First-principles data

| Formula | Space group | Functional | Remark | Formation energy [eV per atom] |
|---|---|---|---|---|
| Hf3W2C2N3 | R3m, rhombohedral | DFT-HSE06 | doubtful: it includes the strain energy of another functional's geometry | -0.81 |